According to HSE06, a gallium vacancy defect next to a tellurium dopant on an arsenic site in zinc-blende GaAs [F-43m] (charge 0, spin 1, about C3v symmetry, nucleus: As with 4 Ga at 2.45 to 2.47 Å, 4.11 Å from the atom with the most spin, mean of 3 alike) (remark: the ground state is unsure; probably depends on the cell's size; the isotropic part lacks core polarization; in a test radical the isotropic part was over 25% off the all-electron value) has a smallest-magnitude principal value of the ⁷⁵As hyperfine tensor of -1.97 MHz, a ⁷⁵As principal hyperfine coupling constant of intermediate magnitude of -2.29 MHz and a principal HFCC A(⁷⁵As), greatest in magnitude of 16.5 MHz.